Simulation summary

WMn2P12 in C2/c
functional: r2SCAN
ρ: 5.10 g/cm3
ΔE vs. competing phases: 7 meV/atom
E_coh: 4.00 eV per atom

Pd7Rh in R-3m
functional: r2SCAN
G: 65 GPa
Young's modulus E: 175 GPa

Co5Si in Pmmn, (102) facet
functional: r2SCAN
work function: 4.96 eV

HgBe7Si8As4P12 in P1, carriers: electrons
functional: HSE06
HSE06 electron effective mass along the lightest direction: 0.33 mₑ
largest principal electron effective mass (HSE06): 0.77 mₑ
assured conduction-band density of states effective mass at the HSE06 level: 0.55 mₑ
Nv*K* (electrons, HSE06): 1.4
assured n-type complexity factor calculated with the HSE06 hybrid functional: 1.4
minimum vertical separation between the two lowest conduction bands near the CBM (HSE06): 0.02 eV

PbS in Cmcm, interstitial Tl
functional: a hydrogen-like model (on r2SCAN+rVV10's band mass)
remark: a hydrogen-like estimate
donor level below the CBM (HSE06): 0.00 eV

InMg2CuS4 in I-42m
functional: HSE06
calculated bandgap: 2.42 eV

RbYTe2 in P63/mmc
functional: HSE06
calculated direct band gap: 2.92 eV

α-europium(II) metaborate
functional: r2SCAN
K0: 77 GPa

SmNiSi3 in Cmmm, (131) surface
functional: r2SCAN
non-dissociative CH4 adsorption energy with the r2SCAN functional: -0.23 eV

BiCuOTe in P4/nmm
functional: r2SCAN+rVV10
magnetization M: 0.00 Bohr magnetons per atom

cadmium pyrosulfate in P2_1/c
functional: HSE06
calculated bandgap: 6.32 eV

SnCdCu2Te2S2 in C2, neutral point defect V_{S}, μ_S at the S-rich limit
functional: r2SCAN+rVV10
energy of formation: 1.92 eV